Computed values

Calculations on AgHf2Sb3 [P-4m2] with PBEsol yield a density of electronic states g(E) within roughly 0.4 eV on either side of the Fermi level of 0.487 states/eV per atom.

Calculations on a neutral sulfur self-interstitial (S_i) in YPbPS [P4/mmm] (32-atom cell) with LDA yield a density of electronic states g(E) within roughly 0.4 eV on either side of the Fermi level of 0.082 states/eV per atom.

With PBEsol, we obtain for a copper substitutional on nickel (Cu_Ni) in millerite (nickel monosulfide) (16.7% Cu) a density of electronic states g(E) within roughly 0.4 eV on either side of the Fermi level of 0.581 states/eV per atom.

Calculations on TaNbC2 [R-3m] with rVV10 yield a density of electronic states g(E) within roughly 0.4 eV on either side of the Fermi level of 0.338 states/eV per atom.

Calculations on an aluminum substitutional on gallium (Al_Ga) in A15 Nb3Ga (25% Al) with LDA (VWN) yield a density of electronic states g(E) within roughly 0.4 eV on either side of the Fermi level of 1.284 states/eV per atom.

With PBEsol, we obtain for an antimony substitutional on germanium (Sb_Ge) (next to 4 Ge) in SnGe3 [P3m1] (1 in 27) (remark: doubtful) a density of electronic states g(E) within roughly 0.4 eV on either side of the Fermi level of 0.168 states/eV per atom.

With PBE, we obtain for the neutral silicon vacancy (V_Si) in LaPt3Si [Pm] (30-atom cell) a density of electronic states g(E) within roughly 0.4 eV on either side of the Fermi level of 0.396 states/eV per atom.

Calculations on PdPtNi2Ge2Si2 [Pm] with PBEsol yield a density of electronic states g(E) within roughly 0.4 eV on either side of the Fermi level of 0.291 states/eV per atom and an energy relative to the composition-weighted average of PdNiGeSi and PtNiGeSi in their Pmn21 forms of -0.360 meV per atom.

Calculations on As substituting for Se (site 2 of 4) in NbW3Se8 [P-6m2] (1 in 24) with r2SCAN+rVV10 yield a density of electronic states g(E) within roughly 0.4 eV on either side of the Fermi level of 0.328 states/eV per atom.

Calculations on a neutral gallium-on-aluminum antisite defect (Ga_Al) in GaAlPN [Pmm2] (32-atom cell) with PBEsol (remark: doubtful) yield a density of electronic states g(E) within roughly 0.4 eV on either side of the Fermi level of 0.056 states/eV per atom.

With r2SCAN, we obtain for neutral oxygen at an interstitial site (O_i) in SnSiGe2 [R3m] (32-atom cell) a density of electronic states g(E) within roughly 0.4 eV on either side of the Fermi level of 0.053 states/eV per atom.

With PBEsol, we obtain for the neutral zirconium vacancy (V_Zr) in Zr2N [P42/mnm] (24-atom cell) (remark: doubtful: the average over energy may be far from the value at the Fermi level itself, and can even change the other way) a density of electronic states g(E) within roughly 0.4 eV on either side of the Fermi level of 0.619 states/eV per atom.